1. MnFeSi2 in Fm-3m: r²SCAN μ_0M 0.14 T, P(E_F) -50 %